Simulation summary

Formula  Case  Theory  Remark  Minimum Mn-N distance from the solute [angstrom]  Minimum Mn-Rh distance from the solute [angstrom]  Bader charge of the Mn solute [e]  Hirshfeld-projected local moment on the Mn impurity atom [μ_B]  V_Vor(Mn solute) [Å^3]
manganese at the coincidence-lattice interface of rhodium (111) with the nitrogen-terminated (111) face of TiN  optimal segregation site, A = 1.00 nm² per solute, coincidence lattice of 16:13 surface meshes, azimuthal rotation 13.9°, TiN strained by -0.4% and -0.4%  r2SCAN  an idealized interface, with no sites tried inside the TiN  2.13  2.61  1.07  3.83  12.8